Within GW (G₀W₀@PBE), cubic AlN (F4̄3m) is found to have a calculated band gap of 4.61 eV. As measured, it has a band gap of 5.34 eV (zincblende). Within GGA-PBEsol, Al₂Ga₂InN₅ (Cm) ([001] axis strained uniaxially by +0.8%) is found to have a calculated band gap of 1.54 eV. In2SeS (P3m1) (at 6 GPa) was studied in GW (G₀W₀@PBEsol), where its calculated smallest direct gap equals 1.376 eV. Within GGA-PBE, CdTaSe₂ (P6̄m2) is found to have a density of 7.787 g/cm³, a mean distance to the nearest neighbour of 2.711 Å, a lattice constant a of 3.427 Å, a lattice constant c of 9.463 Å and a mean distance from the Cd site to its 8 nearest neighbours of 3.332 Å.